Computed values

| compound | system | method | remark | ¹⁷O quadrupole coupling constant (C_Q) [MHz] | asymmetry parameter of the nuclear quadrupole interaction |
|---|---|---|---|---|---|
| amorphous In-Ga oxide (In:Ga = 1:1) | O atom (bonded to 2 In and 2 Ga; 3.22 Å from the defect) at interstitial H (charge -1; as a hydroxyl; nearest metals Ga at 2.4 Å, In at 2.7 Å, In at 2.8 Å, Ga at 3.0 Å and Ga at 3.1 Å) | DFT-r2SCAN | such values missed their lab check; a learned potential made the glass; it may ionize in a larger cell; metals trap two of the electrons, and in HSE06 such forms are almost never as stable as charge +1 | 2.41 | 0.55 |